Calculated properties

At the ωB97X-D3(BJ) level, gaseous Y(vinyl)3⁺ (doublet, rearranged, cation of: trivinylyttrium) shows a shortest Y-C distance of 2.222 Å.